At the r2SCAN level, Ta on the Hf site next to Ca on the Hf site in monoclinic HfO2 (q = -1) (remark: such values missed their lab check) shows an O 1s binding energy shift from the defect-free crystal in the initial-state approximation, for one atom 3.2 Å from the defect centre (lower value of 2 site types at this distance) of -0.59 eV, an initial-state O 1s core-level binding energy shift relative to the pristine crystal for an atom 3.2 Å from the defect center (higher value of 2 inequivalent site types at that distance) of -0.21 eV, an initial-state O 1s BE shift vs. pristine bulk (one atom, 3.4 Å from defect center) of 0.00 eV, an initial-state O 1s BE shift vs. pristine bulk (one atom, 3.5 Å from defect center) of -0.65 eV, an initial-state O 1s BE shift vs. pristine bulk (one atom, 3.8 Å from defect center) of 0.07 eV and an initial-state O 1s BE shift vs. pristine bulk (one atom, 3.9 Å from defect center) of -0.64 eV.